We ran ωB97M-V//r²SCAN+rVV10 on the reaction Si* + NbCl5(g) → [1 Nb in Si's place, with 1 Cl adsorbed]* + SiCl4(g) at a top Si atom (originally bonded to 4 O) on a-SiO2 with 1.4 free OH/nm² (1.45 nm^2 surface supercell) (remark: not checked against measurements; a state may be metastable; one patch of a glass that a learned potential made; the site is in a strained three-membered ring; the surface is metastable, as it has a lower form) and found that its ΔE_conv is -0.19 eV.
When bond cleavage in CH3CH2OH* yielding CH2CH2OH* and H* on the (111) facet of Ir after preadsorption of 1.9 C5H4Et per nm² (cell cross-section 1.61 nm^2) is calculated with rev-vdW-DF2 (remark: this method missed its lab check on clean surfaces' barriers; any barrier to entering the layer is left out), the E_TS − E(gas-phase reactant) is 0.19 eV.
We ran r²SCAN on r²SCAN+rVV10 geometries on a surface Zn atom (bonded to 4 O; 1.3 Å below the adsorbate-free surface's top heavy atom) beside intact adsorbed HCOOH on (0001)-oriented wurtzite-phase ZnO, surface-hydroxylated to 5.6 bridging OH groups/nm² (surface coverage 0.92 nm⁻²) (remark: the slab has an unscreened polarization field; at best metastable, as a reacted form is lower; a bond of the surface opens) and found that its ground-state QTAIM charge of Zn is 1.29 e and its Bader atomic charge q(Zn) in the core-hole final state, hole charge counted is 1.85 e.
When sulfur substituting for oxygen in ordered Hf0.5Zr0.5O2 (Pc) (O position, neighbour shell 1 Hf + 2 Zr averaging 2.11 Å, spin moment 0 μB at q = 0, 1 μB at q = -1, metastable at q = 0) is calculated with HISS (remark: the host also self-traps holes; such values missed their lab check), the free-to-bound emission linewidth at 0 K (hole capture in charge state -1) is 0.54 eV.
We ran r²SCAN on a Si vacancy with added 2 H near the interface of HfSiO4 on Si(001) (3.1 Å into the Si from interface 1, the upper (001) face of Si against HfSiO4) (remark: one site in one model; one charge is only metastable; the same calculation in HSE06 missed its lab check) and found that its defect level (+2/+1) above E_V of silicon is -0.22 eV and its defect level (-1/-2) above E_V of silicon is 1.20 eV.
We ran r²SCAN+rVV10 on perovskite SrZrO3 with 1 Ga for Zr and 1 F for O in 8 formula units (lowest arrangement found, stress-free, space group P1, pseudocubic axes a ≤ b ≤ c) (remark: this method missed its lab check; the cell is polar, so this may be a frozen ferroelectric's response) and found that its frequency of the a-polarised soft phonon is 228 1/cm, its soft phonon frequency for polarization along b is 210 1/cm, its frequency of the c-polarised soft phonon is 101 1/cm, its soft-mode dielectric strength normalised to the sum over all polar phonons (E ∥ a) is 0.10, its proportion of the ionic dielectric response along b arising from the soft phonon is 0.10 and its relative contribution of the soft mode to the lattice dielectric constant along c is 0.12.
We ran HSE06 on lanthanum substituting for aluminum adjacent to lanthanum substituting for aluminum in alpha-Al2O3 (R-3c) (charge -1, spin 1/2, about C1 symmetry, nucleus: O with 4 Al at 1.87 to 2.04 Å, 3.04 Å from the atom with the most spin) and found that its ¹⁷O isotropic hyperfine coupling constant is -18.4 MHz, its anisotropic ¹⁷O hyperfine coupling constant b (A∥ = a + 2b) is -0.89 MHz, its nuclear quadrupole coupling constant of ¹⁷O is 1.97 MHz, its asymmetry parameter η is 0.41, its integrated spin magnetization in the atom's Voronoi volume is 0.016 electrons and its atomic s spin population ρ_s (PAW sphere) is 0.002 electrons.
We ran r²SCAN ΔSCF on HSE06 geometries on an Al atom (bonded to 3 O at 1.72 to 1.97 Å and 1 Al at 2.57 Å; 2.6 Å from the defect's centre; 0.7 Å into the amorphous Al2O3 from the interface) at an O vacancy with added H (charge -1; 1.4 Å into the amorphous Al2O3 from the interface) in a stack of amorphous Al2O3/amorphous SiO2 heterostructure (remark: atoms' shifts narrowly missed their lab check; one small model of the interface; includes a wider rearrangement of the stack; the frozen core made Al's shifts 12% off in test molecules) and found that its core-level shift (CLS) of Al 2p from its mean binding energy inside the pristine (defect-free) amorphous Al2O3 is -1.15 eV.
When an ordered monolayer of the carboxylic acid C7H6O2 (R-COOH → RCOO* + ½ H2, R = phenyl) on bare Ta(110) is calculated with rev-vdW-DF2 (remark: not checked against measurements; a small difference, which magnifies errors; at one density or more, a carboxylate has bent over, and binds through its carbon too), the ΔE per added molecule (3.72 → 4.35 molecules/nm², ΔE < 0 favorable) is -3.2 eV and the ΔE per added molecule (4.35 → 5.21 molecules/nm², ΔE < 0 favorable) is -0.9 eV.
We ran optB88-vdW//rev-vdW-DF2 on acac adsorbates on Ni2Al3(10-11) with Al termination (1.93 nm² cell, acac: acetylacetonate) (remark: not checked against measurements) and found that its average formation energy per adsorbate at a coverage of 3.6 nm⁻², relative to gas-phase CH4, H2O and H2 is 2.35 eV.
When V_P near the interface of Al2O3 with the In-terminated (001) face of InP (1.9 Å into the InP from interface 2, the lower cation-terminated (001) face of InP against Al2O3, at a site bonded to 4 In, Fermi level at the VBM of InP, against black P) is calculated with HISS (remark: one site in one model; the defect moves or rebonds away from this site; includes a wider rearrangement of the stack; not checked against measurements), the formation energy (q = +3) is -2.22 eV, the formation energy (q = +2) is -0.91 eV and the formation energy (q = +1) is 0.38 eV.
We ran TASK on N_O defect near the interface between amorphous Al2O3 and the amorphous InGaZn4O7 beneath it (0.0 Å from interface 1 in a-Al2O3, coordinated by 2 Al and 2 Zn) (remark: one site in one model; a metastable level in HSE06; the glass itself may hold the carrier; the same calculation in HSE06 missed its lab check) and found that its defect level (0/-1) above E_V of a-InGaZn4O7 is 0.47 eV.
When a parallel bilayer of CdCl2 on HfSe2 in AbC AbC stacking (sites lettered from the bottom, anions in capitals, strained to a common lattice) is calculated with rev-vdW-DF2 (remark: not checked against measurements; sensitive to the choice of valence shells), the distance from the top atomic plane of the lower layer to the bottom atomic plane of the upper layer is 3.040 Å.
We ran ωB97M-V/SMD//B3LYP-D4 with 12 explicit outer waters and a learned potential's vibrations on the aqueous conversion of [AsO2(C2O4)(OH)]²⁻ (tetrahedral, singlet, ligand bound by 1 carboxyl O) to [As(C2O4)(OH)5]²⁻ (octahedral, singlet, ligand bound by 1 carboxyl O) (balanced by liquid water; ligand, in any protonation state: oxalate) (remark: not checked against measurements; unsure by about 10 kJ/mol) and found that its ΔG°(25 °C) is 27.0 kJ mol⁻¹.
We ran r²SCAN on dissolved Sn in MoP (P-6m2) (rich limits set by the pure elements or spontaneous vacancies, ignoring other compounds) (remark: this method missed its lab check; this route is in doubt) and found that its Mo-rich equilibrium activation enthalpy of diffusion via V_Mo, with its most stable site as the zero of energy is 8.82 eV and its equilibrium activation energy for diffusion by the Mo vacancy mechanism, relative to its most stable site (P-rich limit) is 4.58 eV.
When the reaction Hf(acac)2* + 2 F* → Hf vacancy + HfF2(acac)2(g) at a top Hf atom (originally bonded to 6 F) on amorphous HfOF2 (1.39 nm² cell) is calculated with HSE06-D3(BJ)//r²SCAN+rVV10 (remark: not checked against measurements; a state may be metastable; one site of one small amorphous model), the energy to desorb the etch product is 3.05 eV.
We ran TASK on substitutional F on the N site near the interface of Si3N4 on the polar faces of GaN (3.2 Å deep in GaN, interface 1, Ga-face (0001) GaN/Si3N4) (remark: one site in one model; the same calculation in HSE06 missed its lab check) and found that its energy of the +2/0 transition level relative to the valence-band edge of GaN is 2.24 eV.
When an O atom (bonded to 2 Ga and 1 Zn; to 2 Ga and 2 Zn without the defect; 2.44 Å from the defect) at an O vacancy with one H 3.7 Å away (charge -1; as H on metal; the missing O was bonded to 1 In, 1 Ga and 2 Zn; the metals nearest to the vacant site are Zn at 1.6 Å, In at 2.0 Å, In at 2.2 Å, Zn at 2.3 Å and Ga at 3.0 Å) in a-In–Ga–Zn–O with cation ratio In:Ga:Zn = 4:2:3 is calculated with r²SCAN (remark: such values missed their lab check; a learned potential made the glass; it may ionize in a larger cell; metals trap two of the electrons, and in HSE06 such forms are almost never as stable as charge +1), the oxygen-17 quadrupolar coupling C_Q is 4.77 MHz and the electric field gradient asymmetry parameter is 0.43.
When the first transition state in the aqueous cleavage of the Si-H bond of SiH-H on an edge of a ten-atom cage cut from silicon and capped with H, as on a (100) face (a cluster model of silicon) by HF2⁻ (3 further explicit waters, etchant at 1 mol/L, associative path; at this point: Si-F forms and 2 H transfers) is calculated with ωB97M-V/SMD//B3LYP-D4, the Wiberg bond index of the Si–H bond to the leaving group is 0.93, the IAO partial charge of the central Si is 0.44 e, the IAO charge q(H) of the leaving atom is -0.14 e and the WBI(Si–F, forming) is 0.17.
When the etch step Cl2(g) → Cl (on a further Ge) + Cl (on the site's own Ge and its neighbour Ge), with the surface's Ge-Ge and Ge-Ge (the named bond) parted (the first reaction of Cl2 near the Ge-Ge chain bond of (*Ge)(*GeH)2GeCl) on H/Ge(110) at a coverage of one H on every top-layer Ge atom (supercell cross-section 1.36 nm²) is calculated with rev-vdW-DF2//r²SCAN+rVV10 (remark: r2SCAN+rVV10 missed its lab check on barriers; another bond may react more easily), the activation barrier relative to the adsorbed reactants is 0.45 eV, the relative TS energy (separated reactants = 0) is 0.16 eV, the reverse barrier height is 1.01 eV and the overall activation energy (maximum energy increase from any state to any subsequent state) is 0.45 eV.
We ran LDA on polar orthorhombic (Pca21) ZrO2 with Sc on 3.12% of the cation sites and H on 1.56% of the anion sites (stress-free, one quasi-random Zr31ScO63H cell) (remark: not checked against measurements) and found that its one third of the trace of the optical dielectric tensor is 5.50.
When gaseous GeCl3(OSiH3) (name: trichloro(siloxy)germane) is calculated with binary-encounter-Bethe (BEB) theory on G0W0 levels//ωB97X-D3(BJ) (remark: not checked against measurements), the total ionisation cross section σ_ion for 12 eV electrons is 0.000834 Å², the total ionisation cross section σ_ion for 15 eV electrons is 1.85 Å², the total ionisation cross section σ_ion for 20 eV electrons is 6.26 Å², the total ionisation cross section σ_ion for 30 eV electrons is 12.4 Å², the total ionisation cross section σ_ion for 50 eV electrons is 17.2 Å² and the total ionisation cross section σ_ion for 70 eV electrons is 18.1 Å².
When Pr-doped polar orthorhombic Hf0.5Zr0.5O2 (Pca2₁) with Pr on 12.5% of cation sites and charge-compensating vacancies on 3.12% of O sites (stress-free, Hf14Zr14Pr4O62 SQS supercell, one configuration) is calculated with LDA, the mean static dielectric constant at fixed strain is 25.0, the ε_aa(0) at fixed strain, a being the long axis is 21.6, the constant-strain static dielectric constant, b-axis component is 25.6 and the static dielectric tensor component ε_33 at fixed strain, with 3 along the polar axis c is 27.9.
We ran HSE06 on interstitial H (charge 0; as H on metal; nearest metals Zn at 1.8 Å, Zn at 2.4 Å, Ga at 2.4 Å, In at 2.5 Å and In at 2.9 Å) in InGaZnO4 in the amorphous phase (remark: not checked against measurements; a learned potential made the glass) and found that its formation energy of this charge state above the mean of its two neighbours, positive if never stable, hydride only at -1 is 2.16 eV.